DFT results

Within G0W0 with the Bethe-Salpeter equation (from r2SCAN), RbK3(SeO3)2 (space group P-3) (remark: estimated for the indirect exciton, with the direct one at 5.56 eV) is found to have a calculated optical bandgap at the G0W0/BSE level of 5.30 eV. As measured, MgTi2O5 (Cmcm) has a band gap of 3.4 eV (pseudobrookite). pseudobrookite magnesium dititanate was studied in G0W0 with the Bethe-Salpeter equation (from r2SCAN), where its calculated optical bandgap at the G0W0/BSE level equals 4.25 eV, its G0W0-BSE energy of the first direct exciton equals 4.30 eV and its calculated binding energy of the exciton associated with the optical gap equals 0.67 eV. Within G0W0 with the Bethe-Salpeter equation (from r2SCAN), CsZnScS3 (space group Cmcm) (remark: estimated for the indirect exciton, with the direct one at 3.50 eV) is found to have a calculated optical bandgap at the G0W0/BSE level of 3.44 eV. Within G0W0 with the Bethe-Salpeter equation (from r2SCAN), TiSnO4 (space group No. 113) is found to have a calculated optical bandgap at the G0W0/BSE level of 3.30 eV, a G0W0-BSE energy of the first direct exciton of 3.30 eV and a calculated binding energy of the exciton associated with the optical gap of 0.43 eV. Within G0W0 with the Bethe-Salpeter equation (from r2SCAN), TeSO4 (space group No. 9) (remark: estimated for the indirect exciton, with the direct one at 4.69 eV) is found to have a calculated optical bandgap at the G0W0/BSE level of 4.34 eV. rhombohedral BiAlO3 (space group R3c) was studied in G0W0 with the Wannier-Mott model (from r2SCAN) (remark: with the binding by the Wannier-Mott model), where its calculated optical bandgap at the G0W0/BSE level equals 4.19 eV and its G0W0-BSE energy of the first direct exciton equals 4.26 eV. As measured, TiO2 (P42/mnm) has a band gap of 3.0 eV (rutile, direct). rutile titanium dioxide (space group No. 136) was studied in G0W0 with the Bethe-Salpeter equation (from r2SCAN), where its calculated optical bandgap at the G0W0/BSE level equals 3.20 eV, its G0W0-BSE energy of the first direct exciton equals 3.23 eV and its calculated binding energy of the exciton associated with the optical gap equals 0.23 eV. Within G0W0 with the Bethe-Salpeter equation (from r2SCAN), NaBi5Ta4O18 (space group Cm) (remark: estimated for the indirect exciton, with the direct one at 4.43 eV) is found to have a calculated optical bandgap at the G0W0/BSE level of 4.25 eV.